DFT results

According to r²SCAN, Ba2Zn6In [P-3m1] has an absorption of a small sphere in water (400 to 700 nm) of 17 μm²/μm³ and an absorption of a small sphere in water (700 to 1350 nm) of 4.2 μm²/μm³. According to r²SCAN, Sc3Ni4 [R-3] has a formation energy of -0.41 eV/atom. At the r²SCAN level, CaHgSiO4·H2O [Cc] shows an electron effective mass of 0.79 m_e. According to r²SCAN, TiPd12Bi3 [P4/mmm] has a calculated band gap with spin-orbit coupling of 0.00 eV. According to r2SCAN+rVV10 shifted to the HSE06 gap, C17H14S [P-1] has a refractive index at long wavelengths of 1.87, an electronic permittivity of 3.49, a refractive index at 589 nm of 1.93, a birefringence at long wavelengths of 0.337, a birefringence at 589 nm of 0.397 and a Abbe number of 19. According to r²SCAN, MnCo5Ga2 [I4/mmm] has a permittivity at 633 nm (ε1) of -2.9 and a permittivity at 633 nm (ε2) of 20. At the r2SCAN+U level, Cs2KNpCl6 [R-3m] shows a volume of 37.2 Å³/atom. At the r²SCAN level, Mo2Rh2Pt [C2/c] shows a width of hyperbolic range of 0.00 eV and a mean interband ε2 from 800 to 2500 nm of 73. According to r²SCAN, GdNi3Al9 [R32] has a resistivity times mean free path along worst axis of 34.3 ×10⁻¹⁶ Ω m². According to r²SCAN, BaNiSn [Pnma] has a mean interband ε2 from 800 to 2500 nm of 28. According to r²SCAN, Mg4GeS6 [Cc] has an electron density of states mass of 0.35 m_e, an effective density of conduction states at 300 K of 5.1e+18 per cm³, a distance to the next conduction band of 0.87 eV, a hole mass of 1.2 m_e, a hole density of states mass of 1.4 m_e and an effective density of valence states at 300 K of 4.1e+19 per cm³. At the r²SCAN level, La2Ir4ZnGe3 [P-4m2] shows an electrons per atom (filled shells, La 5d) of 2.1, a band centre from the Fermi level (filled shells, La 5d) of -3.00 eV, an electrons per atom (filled shells, La 4f) of 0.2, a band centre from the Fermi level (filled shells, La 4f) of -2.07 eV, an electrons per atom (filled shells, Ir 5d) of 8.1 and a band centre from the Fermi level (filled shells, Ir 5d) of -2.90 eV.